First-principles data

WSb2S (space group C2/m), (110) surface, 6.3 Å film | DFT (PBEsol) | D(E) averaged from about 0.2 eV below to about 0.2 eV above EF: 0.445 states/eV per atom
CaTiF6 (calcium titanium fluoride) (space group Fm-3m), (001)-oriented surface, 4.1 Å thin film | DFT (PBEsol) | ionization energy: 9.0 eV
Mg9InSn2 (space group P4/mmm) | DFT-LDA | D(E) averaged from about 0.4 eV below to about 0.4 eV above EF: 0.391 states/eV per atom
Ti2SiSb3 (space group P-4m2) | r2SCAN meta-GGA | D(E) averaged from about 0.4 eV below to about 0.4 eV above EF: 0.376 states/eV per atom
intermetallic Mo7Ni (space group Im-3m), neutral molybdenum monovacancy (next to 8 Mo), Mo-rich case, periodic cell with 32 atoms | HSE06 hybrid DFT (remark: doubtful: it includes the strain energy of another functional's geometry) | ΔEf: 3.6 eV
intermetallic Mg6AuGa (space group I4/mmm), (100)-oriented surface, 7.4 Å thin film | HSE06 hybrid DFT (remark: doubtful: it includes the strain energy of another functional's geometry) | specific surface energy: 0.6 J/m2
Hf5In (space group P-62m), Ti substituting for Hf (next to 10 Hf and 2 In), 1 in 30 | DFT (PBEsol) | D(E) averaged from about 0.4 eV below to about 0.4 eV above EF: 0.849 states/eV per atom
CaIn2Ir4Ge4 (calcium indium iridium germanide), slab model of the (001) surface, slab thickness of about 13 Å, indexed in the ordered cell, Ge atoms nearest the surface replaced with Pb | HSE06 hybrid DFT | E_vac − EF: 4.3 eV
intermetallic MoRu4Co3 (space group Cmm2), neutral molybdenum-on-cobalt antisite (site 2 of 2), 32-site supercell, all Δμ = 0 relative to the elemental phases | SevenNet-l3i5 (machine-learned potential) | ΔEf: -0.1 eV
L12 VCo3, niobium-for-cobalt substitution, 4.17% Nb doping | HSE12 | D(E) averaged from about 0.4 eV below to about 0.4 eV above EF: 0.246 states/eV per atom
SnGeBi2Se5 (space group Cm) | DFT (PBEsol) | lowest zone-center optical phonon frequency (negative if imaginary): -50.46 1/cm
Nb2WCN2 (space group P-6m2) | r2SCAN meta-GGA | D(E) averaged from about 0.2 eV below to about 0.2 eV above EF: 0.241 states/eV per atom